Computed values

[AM05] Mo1 Ni1 Ru2 (space group P4/mmm, tetragonal), [100] axis strained uniaxially by +1.6%: average DOS within approximately ±0.2 eV of the Fermi level = 0.683 states/eV per atom, average Fermi velocity = 4.488 10⁵ m/s, E(ε) − E(0) = 3.390 meV/atom, applied uniaxial stress (σ > 0 for tension) = 5.205 GPa
[PBEsol+SOC] VCrMnGe (space group F-43m) (remark: doubtful): average DOS within approximately ±0.2 eV of the Fermi level = 0.773 states/eV per atom, largest on-site spin moment = 1.398 Bohr magnetons, maximum magnitude of the site-projected orbital moment = 0.018 Bohr magnetons
[PBEsol] Au1 Li1 Mn1 (space group I4mm, tetragonal): average DOS within approximately ±0.2 eV of the Fermi level = 0.373 states/eV per atom, average Fermi velocity = 5.687 10⁵ m/s, degree of spin polarisation around E_F = -22.97 %, C11 = 77.59 GPa, C12 = 90.29 GPa, C13 = 61.66 GPa
[r²SCAN+rVV10] La2PtNi3 (space group R-3m): average DOS within approximately ±0.2 eV of the Fermi level = 0.541 states/eV per atom